DFT results

1. 3C-SiC (F-43m), Cl on C's site, charge +1, no free-carrier scattering, 1e20 defects/cm³: PBEsol (partly with r²SCAN force constants) + T-matrix and Boltzmann transport (remark: the same calculation in r2SCAN missed its lab check on dopants that give free carriers; may not be converged in the phonon mesh; from a small supercell, whose images affect the defect strongly) lattice thermal conductivity at 300 K with defect scattering from the mass difference only 350 W/(m K)